- cubic UGa3 in Pm-3m: r²SCAN unscreened plasma energy of free electrons 5.23 eV, lowest plasmon 14.63 eV, sunlight absorbed by an opaque piece 38 %, daylight through a 10 nm film 14 %, mean interband ε2 from 800 to 2500 nm 30
- trigonal La3Ga5TaO14 in P321: r²SCAN unscreened plasma energy of free electrons 1.22 eV, least unscreened plasma energy over polarisations 0.22 eV, lowest plasmon 1.27 eV, width of clear window above plasmon 0.00 eV, sunlight absorbed by an opaque piece 86 %, daylight through a 10 nm film 95 %